* B1 Cs1 N2 Na2 (space group No. 139): rev-vdW-DF2 elastic constant C13 28.74 GPa, elastic constant C33 66.28 GPa, elastic constant C44 18.12 GPa, Poisson's ratio (Hill average) 0.281, longitudinal speed of sound in a polycrystal 4.489 km/s, transverse speed of sound in a polycrystal 2.476 km/s
* Ba1 In2 La1 (space group No. 123): hybrid DFT (HSE06) elastic constant C13 27.77 GPa, elastic constant C33 50.03 GPa, elastic constant C44 27.76 GPa, Poisson's ratio (Hill average) 0.271, longitudinal speed of sound in a polycrystal 3.115 km/s, transverse speed of sound in a polycrystal 1.747 km/s
* Cl6 Ir1 K2 Li1 (space group No. 87): hybrid DFT (HSE06) elastic constant C13 19.97 GPa, elastic constant C33 30.06 GPa, elastic constant C44 9.02 GPa, Poisson's ratio (Hill average) 0.336, longitudinal speed of sound in a polycrystal 3.313 km/s, transverse speed of sound in a polycrystal 1.647 km/s
* Ga1 Na1 S2 (space group No. 164): WC elastic constant C13 22.37 GPa, elastic constant C33 104.3 GPa, elastic constant C44 24.71 GPa, Poisson's ratio (Hill average) 0.270, longitudinal speed of sound in a polycrystal 5.362 km/s, transverse speed of sound in a polycrystal 3.008 km/s